Computed values

Calculations on the reaction O-Ni(C5H5)* + H2O + H2O → O-Ni(OH)* + CpH + H2O (co-reactant's ligand exchange; following O-H* + NiCp2 → O-Ni(C5H5)* + CpH; the grafted Ni is bonded to one O of the surface) on hydroxylated α-cristobalite SiO2(101) with 4.9 single silanols per nm² (1.63 nm² slab cell) with transition-state theory on RPBE//r2SCAN+rVV10 (remark: r2SCAN+rVV10 missed its lab check on barriers; a higher saddle may lie on the way; a spin crossing wasn't calculated; the path was followed in a higher electronic state) yield a log10 of the rate constant of crossing the barrier in s⁻¹ (from the adsorbed state, 100 °C) of -5.3, a log10 of the rate constant of crossing the barrier in s⁻¹ (from the adsorbed state, 200 °C) of -1.7, a log10 of the rate constant of crossing the barrier in s⁻¹ (from the adsorbed state, 300 °C) of 0.6 and a log10 of the rate constant of crossing the barrier in s⁻¹ (from the adsorbed state, 400 °C) of 2.3.

Calculations on the reaction N-H* + V(NMe2)4 → N-V(NMe2)3* + HNMe2 (first ligand exchange) on β-Si3N4(0001) terminated with 6.0 NH2 and 6.0 NH groups per nm² (1.50 nm² slab cell) with transition-state theory on ωB97M-V//r2SCAN+rVV10 (remark: r2SCAN+rVV10 missed its lab check on barriers) yield a log10 of the rate constant of crossing the barrier in s⁻¹ (from the adsorbed state, 100 °C) of -7.1, a log10 of the rate constant of crossing the barrier in s⁻¹ (from the adsorbed state, 200 °C) of -3.0, a log10 of the rate constant of crossing the barrier in s⁻¹ (from the adsorbed state, 300 °C) of -0.3 and a log10 of the rate constant of crossing the barrier in s⁻¹ (from the adsorbed state, 400 °C) of 1.6.